CsH₂N (space group Cm, #8), +2% (100) biaxial strain | r2SCAN+D3(BJ) | volume: 18.3 Å³ per atom
Hf3VN4 (space group Pmmm) | PBEsol | energy of formation: -1.66 eV per atom
LiZn2InO4 (space group I-42m) | PET-MAD-S 1.6 (machine-learned potential) | volume: 12.3 Å³ per atom
BeZnCd₄Se₆ (space group Cm, #8), in the unit cell of BeZnCd₄S₆ | GW (G0W0@r2SCAN) | calculated smallest direct gap: 2.661 eV
SrMg4Sc (space group F-43m) | HSE06 | Poisson's ratio (Hill average): 0.255 | longitudinal speed of sound in a polycrystal: 5.186 km/s | transverse speed of sound in a polycrystal: 2.972 km/s | elastic Debye temperature: 327.5 K
CaTa₂O₆ (space group P4/mmm, #123) | PBEsol (remark: without LO-TO splitting) | top optical phonon: 913 cm⁻¹
cubic CaGeO₃ perovskite (space group Pm3̄m, #221) | HSE06 | calculated band gap: 2.81 eV
SrZrP2O8 (space group C2/m) | SevenNet-l3i5 (machine-learned potential) | bulk modulus: 62 GPa